Calculated properties

orthorhombic La5Co2Sn (No. 69), Fe at the Co position (Fe_Co), 1 in 8 / r2SCAN meta-GGA / N(E) within ~0.4 eV of EF 0.918 states/eV per atom